Si-site vanadium in 4H-silicon carbide (4H polytype, charge -1, spin 1, on the quasi-cubic site of Si, about C3v symmetry, nucleus: C with 4 Si at 1.90 to 1.91 Å, 3.06 Å from the atom with the most spin) was studied in PBEsol on HSE06 geometries, where its isotropic ¹³C hyperfine coupling a equals -0.72 MHz, its axial ¹³C hyperfine coupling b (A∥ = a + 2b) equals 0.60 MHz and its net spin on the atom (in its Voronoi cell) equals 0.000 electrons.

Mg on C's site next to S on C's site in C [Fd-3m] (charge +1, spin 1/2, about C3v symmetry, nucleus: C with 4 C at 1.54 to 1.57 Å, 2.55 Å from the atom with the most spin, mean of 3 alike) was studied in DD-PBE0 on HSE06 geometries, where its isotropic ¹³C hyperfine coupling a equals 10.9 MHz, its axial ¹³C hyperfine coupling b (A∥ = a + 2b) equals 0.67 MHz and its net spin on the atom (in its Voronoi cell) equals 0.007 electrons.